Computed values

Compound, Space group, Case, Functional, Remark, Result
gaseous Si(OSiH3), -, name: (siloxo)silicon, binary-encounter-Bethe (BEB) theory on Hartree-Fock orbitals with an ωB97M-V threshold, not checked against measurements, Maxwellian electron-impact ionization rate coefficient at T_e = 2 eV 1.1e-15 m³/s; Maxwellian electron-impact ionization rate coefficient at T_e = 3 eV 4.7e-15 m³/s; Maxwellian electron-impact ionization rate coefficient at T_e = 5 eV 2e-14 m³/s; Maxwellian electron-impact ionization rate coefficient at T_e = 10 eV 7.9e-14 m³/s
AlN(0001) surface with three quarters of its outermost Al atoms capped by NH2 and the remainder by NH3, -, "etch step *Al + *NH2 + HI(g) → *Al-I + NH3(g) (HI turning NH2 into NH3), 1.00 nm² slab model", HSE06-D3(BJ)//r2SCAN+rVV10, not checked against measurements; other bonds change too; the polar slab has an unscreened field, reaction energy ΔE_r (free reactants → free products) 1.35 eV
the reaction SiHOC(CF3)(CHC(CF3)(O))* → hfac* + SiH* on Ru(0001), -, hfac: hexafluoroacetylacetonate, RPBE//rev-vdW-DF2, not checked against measurements, "surface reaction energy ΔE, each adsorbate in its own cell -0.14 eV"
baddeleyite-type hafnium oxide, -, "scandium incorporated on the hafnium sublattice complexed with hydrogen in an interstitial position, net spin moment: 1 μB for charge -1, 0 μB for charge -2", HSE06 hybrid DFT, one charge is never the lowest (negative U); the pair isn't bound at some charges, configuration coordinate displacement ΔQ for the -1/-2 transition 4.47 amu^½ Å; peak atomic displacement for the -1/-2 charge-state pair 0.95 angstrom
monoclinic InGaZnO4 (IGZO), "P2/m, no. 10", "nitrogen incorporated on the oxygen sublattice complexed with silicon incorporated on the gallium sublattice, ordered-cation model, ground-state structure for each q", r2SCAN meta-GGA, not checked against measurements, "ΔV_rel (q = +2, E_F = E_V) 5.2 Å³; relaxation volume in charge state +2 with the Fermi level at the conduction band minimum 11.5 Å³; strain derivative of the defect formation energy, dE_f/dε, for biaxial tension in the (001) plane, q = +2, E_F at the VBM 123 meV/%; strain derivative of the defect formation energy under uniaxial tension along [100], charge state +2, Fermi level at the VBM 7 meV/%"
4H-silicon carbide, -, "selenium incorporated on the carbon sublattice, at the h site of C, total magnetic moment 0 μ_B for q = +2 and 1 μ_B for q = +1", DD-r2SCAN, "from an extrapolated curve; such barriers missed their lab check, and real ones can be far lower", "ΔE_b for electron capture, q = +2 (classical, from potential energy curves along the configuration coordinate) 0.16 eV; Marcus activation energy for electron capture by the defect in charge state +2 0.04 eV; ΔE_b for h⁺ capture (Marcus), initial charge state +1 1.68 eV"
F_Mo in Mo(111) (site depth 5.2 Å), -, fluorine relaxes away from the ideal site, rev-vdW-DF2, -, height of the fluorine atom over the uppermost atoms of the pristine surface -4.66 angstrom; off-center displacement of F 1.06 angstrom; nearest-neighbor F–Mo distance 2.20 angstrom; Bader effective charge of F -0.78 e; largest shift in a host atom's position 0.09 angstrom
amorphous In-Ga-Zn oxide (In:Ga:Zn = 1:4:1), -, "Ga atom (bonded to 5 O; to 6 O without the defect; 2.25 Å from the defect) at an O vacancy (charge 0; the missing O was bonded to 3 Ga; nearest metals Ga at 1.5 Å, Ga at 1.7 Å, Ga at 2.3 Å, Ga at 3.1 Å and Zn at 3.1 Å)", r2SCAN meta-GGA, not checked against measurements; a learned potential made the glass; with the core hole its sign may differ, initial-state contribution to the Ga 1s binding energy shift from the average over Ga atoms in the defect-free film 0.49 eV; change in the atom's initial-state Ga 1s binding energy on introducing the defect 0.46 eV